- tetragonal CCu2K2Si3 (No. 107): MS2 (remark: doubtful: it includes the strain energy of another functional's geometry) energy relative to the composition-weighted average of KCuC2 and KCuSi2 in their P4/mmm forms 144.7 meV/atom